With LAK on r²SCAN geometries, we obtain for a Ga atom (neighbours O at 1.88, 1.89, 1.90 and 2.04 Å; nearest metal Zn at 3.01 Å; 1.94 Å from the defect) at an O vacancy (charge +1; the missing O was bonded to 1 In, 2 Ga and 1 Zn; nearest metals Ga at 1.8 Å, Ga at 1.9 Å, In at 2.7 Å, Zn at 2.9 Å and Zn at 3.7 Å) in low-density amorphous InGaZnO4 (5.24 g/cm³) (remark: not checked against measurements; a learned potential made the glass; the isotropic part lacks core polarization; this form is never the stable one in HSE06) an isotropic ⁶⁹Ga hyperfine coupling of 172 MHz, a principal ⁶⁹Ga hyperfine value (smallest in size) of 151 MHz, a principal ⁶⁹Ga hyperfine value (middle in size) of 154 MHz and a principal ⁶⁹Ga hyperfine value (largest in size) of 211 MHz.
Calculations on a Ga atom (neighbours O at 1.85, 1.87 and 1.90 Å; nearest metal Zn at 2.98 Å; 1.88 Å from the defect) with the most spin in its sphere at an O vacancy (charge +1; the missing O was bonded to 3 Ga; nearest metals Ga at 1.9 Å, Ga at 2.3 Å, Zn at 2.8 Å, Ga at 3.0 Å and Zn at 3.4 Å) in gallium zinc oxide (amorphous, 1 Ga per 1 Zn) with r²SCAN (remark: not checked against measurements; a learned potential made the glass; this method's Ga and In couplings were 30 to 70% too small in two measured radicals; the isotropic part lacks core polarization; this form is never the stable one in HSE06) yield an isotropic ⁶⁹Ga hyperfine coupling of 2802 MHz, a principal ⁶⁹Ga hyperfine value (smallest in size) of 2728 MHz, a principal ⁶⁹Ga hyperfine value (middle in size) of 2729 MHz and a principal ⁶⁹Ga hyperfine value (largest in size) of 2950 MHz.
Calculations on a Ga atom (neighbours O at 1.82, 1.84, 1.85 and 1.88 Å; nearest metal Ga at 3.05 Å; 4.55 Å from the defect) at an O vacancy (charge +1; the missing O was bonded to 2 Ga and 1 Zn; nearest metals Ga at 1.5 Å, Zn at 2.3 Å, Ga at 2.4 Å, Ga at 3.0 Å and Zn at 3.5 Å) in gallium zinc oxide (amorphous, 5 Ga per 1 Zn) with r²SCAN (remark: not checked against measurements; a learned potential made the glass; this method's Ga and In couplings were 30 to 70% too small in two measured radicals; the isotropic part lacks core polarization; this form is never the stable one in HSE06) yield an isotropic ⁶⁹Ga hyperfine coupling of 64.8 MHz, a principal ⁶⁹Ga hyperfine value (smallest in size) of 61.4 MHz, a principal ⁶⁹Ga hyperfine value (middle in size) of 62.0 MHz and a principal ⁶⁹Ga hyperfine value (largest in size) of 71.1 MHz.
Calculations on a Ga atom (neighbours O at 1.80, 1.90 and 1.95 Å; nearest metal Ga at 2.87 Å; 4.85 Å from the defect) with the most spin in its sphere at an O vacancy holding one H (charge 0; as H on metal; the missing O was bonded to 2 Ga and 1 Zn; nearest metals Zn at 1.6 Å, Ga at 1.9 Å, Ga at 2.2 Å, Zn at 3.3 Å and Zn at 3.6 Å) in gallium zinc oxide (amorphous, 2 Ga per 1 Zn) with HSE06 on r²SCAN geometries (remark: not checked against measurements; a learned potential made the glass; this method's Ga and In couplings were 30 to 70% too small in two measured radicals; the isotropic part lacks core polarization; this form is never the stable one in HSE06) yield an isotropic ⁶⁹Ga hyperfine coupling of 1388 MHz, a principal ⁶⁹Ga hyperfine value (smallest in size) of 1321 MHz, a principal ⁶⁹Ga hyperfine value (middle in size) of 1326 MHz and a principal ⁶⁹Ga hyperfine value (largest in size) of 1518 MHz.
With r²SCAN, we obtain for a Ga atom (neighbours O at 1.90, 1.92, 1.93, 2.05 and 2.12 Å; nearest metal Ga at 2.90 Å; 3.71 Å from the defect) at an O vacancy (charge +1; the missing O was bonded to 3 Ga; nearest metals Ga at 1.7 Å, Ga at 2.0 Å, Ga at 2.3 Å, Ga at 3.3 Å and Ga at 3.3 Å) in amorphous Ga2O3 (remark: not checked against measurements; a learned potential made the glass; this method's Ga and In couplings were 30 to 70% too small in two measured radicals; the isotropic part lacks core polarization; this form is never the stable one in HSE06) an isotropic ⁶⁹Ga hyperfine coupling of 87.0 MHz, a principal ⁶⁹Ga hyperfine value (smallest in size) of 85.2 MHz, a principal ⁶⁹Ga hyperfine value (middle in size) of 85.6 MHz and a principal ⁶⁹Ga hyperfine value (largest in size) of 90.2 MHz.
With LAK on r²SCAN geometries, we obtain for a Ga atom (neighbours O at 1.84, 1.91, 1.91 and 1.92 Å; nearest metal In at 3.06 Å; 4.52 Å from the defect) at an O vacancy (charge +1; the missing O was bonded to 1 In, 1 Ga and 1 Zn; nearest metals In at 1.9 Å, Zn at 2.0 Å, Ga at 2.7 Å, Zn at 3.4 Å and Ga at 3.5 Å) in amorphous In-Ga-Zn oxide (In:Ga:Zn = 1:2:1) (remark: not checked against measurements; a learned potential made the glass; it may ionize in a larger cell; the isotropic part lacks core polarization; this form is never the stable one in HSE06) an isotropic ⁶⁹Ga hyperfine coupling of 68.1 MHz, a principal ⁶⁹Ga hyperfine value (smallest in size) of 66.9 MHz, a principal ⁶⁹Ga hyperfine value (middle in size) of 67.2 MHz and a principal ⁶⁹Ga hyperfine value (largest in size) of 70.2 MHz.
Calculations on a Ga atom (neighbours O at 1.85, 1.86 and 1.88 Å; nearest metal Zn at 2.87 Å; 1.78 Å from the defect) with the most spin in its sphere at an O vacancy (charge +1; the missing O was bonded to 1 In, 1 Ga and 2 Zn; nearest metals Ga at 1.8 Å, Zn at 2.0 Å, In at 2.5 Å, Zn at 2.6 Å and Ga at 3.2 Å) in In-Ga-Zn oxide (amorphous, 1:1:4 metal atomic ratio) with LAK on r²SCAN geometries (remark: not checked against measurements; a learned potential made the glass; the isotropic part lacks core polarization; this form is never the stable one in HSE06) yield an isotropic ⁶⁹Ga hyperfine coupling of 1539 MHz, a principal ⁶⁹Ga hyperfine value (smallest in size) of 1470 MHz, a principal ⁶⁹Ga hyperfine value (middle in size) of 1472 MHz and a principal ⁶⁹Ga hyperfine value (largest in size) of 1673 MHz.
Calculations on a Ga atom (neighbours O at 1.85, 1.85 and 1.88 Å; nearest metal Zn at 2.79 Å; 1.74 Å from the defect) with the most spin in its sphere at an O vacancy (charge +1; the missing O was bonded to 1 Ga and 2 Zn; nearest metals Zn at 1.7 Å, Ga at 1.7 Å, Zn at 2.3 Å, Zn at 2.6 Å and Ga at 3.3 Å) in amorphous In-Ga-Zn oxide (In:Ga:Zn = 1:3:6) with r²SCAN (remark: not checked against measurements; a learned potential made the glass; this method's Ga and In couplings were 30 to 70% too small in two measured radicals; the isotropic part lacks core polarization; this form is never the stable one in HSE06) yield an isotropic ⁶⁹Ga hyperfine coupling of 1465 MHz, a principal ⁶⁹Ga hyperfine value (smallest in size) of 1399 MHz, a principal ⁶⁹Ga hyperfine value (middle in size) of 1400 MHz and a principal ⁶⁹Ga hyperfine value (largest in size) of 1596 MHz.
Calculations on a Ga atom (neighbours O at 1.84, 1.86, 1.88 and 1.91 Å; H at 1.91 Å; nearest metal Zn at 2.87 Å; 1.91 Å from the defect) at interstitial H (charge 0; as H on metal; nearest metals Ga at 1.9 Å, In at 2.4 Å, In at 2.5 Å, In at 2.6 Å and Ga at 2.9 Å) in In-Ga-Zn oxide (amorphous, 3:2:1 metal atomic ratio) with LAK on r²SCAN geometries (remark: a learned potential made the glass; the isotropic part lacks core polarization; this form is never the stable one in HSE06) yield an isotropic ⁶⁹Ga hyperfine coupling of -211 MHz, a principal ⁶⁹Ga hyperfine value (smallest in size) of -193 MHz, a principal ⁶⁹Ga hyperfine value (middle in size) of -218 MHz and a principal ⁶⁹Ga hyperfine value (largest in size) of -221 MHz.
With HSE06 on r²SCAN geometries, we obtain for a Ga atom (neighbours O at 1.84, 1.87, 1.88 and 1.92 Å; H at 1.96 Å; nearest metal Ga at 2.80 Å; 1.96 Å from the defect) at interstitial H (charge 0; as H on metal; nearest metals Zn at 1.7 Å, Ga at 2.0 Å, Zn at 2.3 Å, Ga at 2.5 Å and Ga at 3.4 Å) in In-Ga-Zn oxide (amorphous, 1:1:2 metal atomic ratio) (remark: a learned potential made the glass; the structure isn't a minimum in HSE06; this method's Ga and In couplings were 30 to 70% too small in two measured radicals; the isotropic part lacks core polarization; this form is never the stable one in HSE06) an isotropic ⁶⁹Ga hyperfine coupling of -162 MHz, a principal ⁶⁹Ga hyperfine value (smallest in size) of -147 MHz, a principal ⁶⁹Ga hyperfine value (middle in size) of -166 MHz and a principal ⁶⁹Ga hyperfine value (largest in size) of -172 MHz.
Calculations on a Ga atom (neighbours O at 1.91, 1.93, 2.03 and 2.04 Å; H at 1.75 Å; nearest metal In at 2.95 Å; 1.58 Å from the defect) at an O vacancy holding one H (charge 0; as H on metal; the missing O was bonded to 2 In and 1 Ga; nearest metals Ga at 1.6 Å, In at 1.8 Å, In at 3.2 Å, Ga at 3.2 Å and Zn at 3.5 Å) in In-Ga-Zn oxide (amorphous, 2:1:2 metal atomic ratio) with LAK on r²SCAN geometries (remark: not checked against measurements; a learned potential made the glass; the isotropic part lacks core polarization; this form is never the stable one in HSE06) yield an isotropic ⁶⁹Ga hyperfine coupling of -95.0 MHz, a principal ⁶⁹Ga hyperfine value (smallest in size) of -66.0 MHz, a principal ⁶⁹Ga hyperfine value (middle in size) of -108 MHz and a principal ⁶⁹Ga hyperfine value (largest in size) of -110 MHz.
Calculations on a Ga atom (neighbours O at 1.86, 1.92 and 1.94 Å; nearest metal Ga at 3.09 Å; 1.55 Å from the defect) with the most spin in its sphere at an O vacancy (charge +1; the missing O was bonded to 1 In and 2 Ga; nearest metals Ga at 1.5 Å, Ga at 2.5 Å, In at 2.6 Å, In at 3.4 Å and Ga at 3.6 Å) in indium gallium oxide (amorphous, 1 In per 5 Ga) with r²SCAN (remark: not checked against measurements; a learned potential made the glass; this method's Ga and In couplings were 30 to 70% too small in two measured radicals; the isotropic part lacks core polarization; this form is never the stable one in HSE06) yield an isotropic ⁶⁹Ga hyperfine coupling of 3285 MHz, a principal ⁶⁹Ga hyperfine value (smallest in size) of 3214 MHz, a principal ⁶⁹Ga hyperfine value (middle in size) of 3214 MHz and a principal ⁶⁹Ga hyperfine value (largest in size) of 3426 MHz.